Computed values

SnBi(100) surface in I-4m2, #119, film 9.3 angstroms in thickness by DFT (PBE) => average nearest-neighbor distance 3.101 Å, extent of the slab's atomic coordinates along the surface normal 6.085 Å, shortest interatomic distance 3.088 Å
HfTaSe4 in P2/m, #10, free-standing 2D crystal, layer count 2 by PBE+D3(BJ) => average nearest-neighbor distance 2.616 Å, geometric thickness (center to center of the outermost atoms) 9.391 Å, average layer-to-layer distance 6.099 Å
Ti3Mo4(110) surface in C2/m, #12, film 8.5 angstroms in thickness by DFT (PBE) => average nearest-neighbor distance 2.560 Å, extent of the slab's atomic coordinates along the surface normal 7.508 Å, shortest interatomic distance 2.513 Å
CoAl (cobalt aluminide) in C2/m, #12, (001) slab, film 7.8 angstroms in thickness by DFT (PBEsol) => average nearest-neighbor distance 2.439 Å, extent of the slab's atomic coordinates along the surface normal 6.302 Å, shortest interatomic distance 2.435 Å
MoSi2-type AlAu2(001) surface, film 8.8 angstroms in thickness by DFT (PBEsol) => average nearest-neighbor distance 2.723 Å, shortest interatomic distance 2.684 Å
TiCrBr2Cl4, sheet by DFT (PBEsol) => average nearest-neighbor distance 2.392 Å, geometric thickness (center to center of the outermost atoms) 3.021 Å, a 6.230 Å, b lattice parameter 10.71 Å, average bond length from Cl to its 2 closest atoms 2.368 Å, average bond length from Br to its 2 closest atoms 2.517 Å
LaYO3 in P-3m1, (11-20) surface, 5.6 Å film by DFT (r2SCAN) (remark: doubtful: the cell's symmetry or starting geometry may have kept it from a lower structure) => average nearest-neighbor distance 2.238 Å, extent of the slab's atomic coordinates along the surface normal 4.168 Å, shortest interatomic distance 2.106 Å
PbSnBr4 in C2/m, sheet, 2 layers by rev-vdW-DF2 => average nearest-neighbor distance 3.021 Å, geometric thickness (center to center of the outermost atoms) 9.818 Å, average layer-to-layer distance 6.403 Å